Computed values

PW6B95-D3(BJ)//ωB97X-D3(BJ) run on gas-phase ligand-exchange intermediate (reactants Rh(CH2CHCH2)(CO)2 + GeH4, products RhH(CO)2 + GeH3CH2CHCH2), singlet, Rh–C not yet broken, Rh–H already formed, no other reacting bond present (remark: not checked against measurements) finished: enthalpy relative to the separated reactants at 298 K = -8.8 kJ mol⁻¹